LDA run on AlN, Ir at the Al position, 1 in 24 (remark: doubtful: differences from other cells or methods may come from unequal k-meshes, smearings or other settings) finished: largest atomic spin magnetic moment = 1.043 μB
PBEsol run on cubic NiGdSb, Zr at the Gd position, 1 in 8 (remark: doubtful) finished: largest atomic spin magnetic moment = 6.801 μB